Within DD-PBE0 on r2SCAN geometries, interstitial Mo in organosilicate glass (SiCOH) with a CH3/Si ratio of 2/3 (charge state 0, averaged over cells) (remark: not checked against measurements; the glass is a bond-switching model; a saddle is unconfirmed; an electronic state is unsure) is found to have an overall barrier to travel 10 Å from the most stable position of 2.28 eV.

an interstitial Mg atom in porous organosilicate glass (SiCOH) with two methyls per three Si atoms (charge state +2, averaged over cells) was studied in HSE06 on r2SCAN geometries (remark: not checked against measurements; the glass is a bond-switching model), where its overall barrier to travel 10 Å from the most stable position equals 1.89 eV.